Simulation summary

1. ordered VCl₁.₅Br₁.₅ (P6̄2m, hexagonal): PBEsol+DMFT largest lasting magnetic moment of any d shell in the paramagnetic regime 1.964 μ_B, maximum equal-time d-shell moment 2.287 μ_B
2. Y₆Ni₂LiCu₃Al₆ (P6̄, hexagonal): PBEsol+DMFT largest lasting magnetic moment of any d shell in the paramagnetic regime 0.042 μ_B, maximum equal-time d-shell moment 0.989 μ_B, quasiparticle mass renormalization 1.025
3. Hf2Mo2C3 (C2/m), (001) surface, 15.6 Å film: PBEsol+DMFT largest lasting magnetic moment of any d shell in the paramagnetic regime 0.244 μ_B, maximum equal-time d-shell moment 1.762 μ_B, quasiparticle mass renormalization 1.102
4. VFeIrPt (Pmmm): PBEsol+DMFT largest lasting magnetic moment of any d shell in the paramagnetic regime 1.275 μ_B, maximum equal-time d-shell moment 2.188 μ_B
5. BaIrRhO₆ (P312, trigonal), neutral interstitial lithium atom, 27-atom simulation cell: PBEsol+DMFT largest lasting magnetic moment of any d shell in the paramagnetic regime 0.098 μ_B, maximum equal-time d-shell moment 1.258 μ_B
6. 6H-Ba₃CaRu₂O₉, neutral calcium-on-barium antisite defect (site 1 of 2), 30-atom simulation cell: PBEsol+DMFT (remark: not the ground state; doubtful: the result may owe much to the strain of another method's geometry) largest lasting magnetic moment of any d shell in the paramagnetic regime 1.607 μ_B, maximum equal-time d-shell moment 2.154 μ_B
7. V2Te3 (R-3c), neutral Te interstitial, 30-atom cell: PBEsol+DMFT largest lasting magnetic moment of any d shell in the paramagnetic regime 2.566 μ_B, maximum equal-time d-shell moment 2.915 μ_B
8. Co₃GaAl₂ (P4/mmm, tetragonal), copper dopant on a gallium site, site fraction 1/4: PBEsol+DMFT largest lasting magnetic moment of any d shell in the paramagnetic regime 0.134 μ_B, maximum equal-time d-shell moment 1.347 μ_B